At the M06-SX level, Ca2TiO4 (calcium titanium oxide) (space group I4/mmm, tetragonal) shows a volume of 12 Å³/atom. At the r2SCAN+D3(BJ) level, AgCNO (space group Cmcm, orthorhombic) (+0.8% (010) biaxial strain) (remark: without LO-TO splitting) shows a top optical phonon of 2178 cm-1. According to DFT-LDA, MgSe3Si (space group R-3, rhombohedral) has a volume of 21 Å³/atom. At the DFT (PBEsol) level, LaMnSi (lanthanum manganese silicide) (space group P4/nmm, tetragonal) (remark: without LO-TO splitting) shows a top optical phonon of 359 cm-1.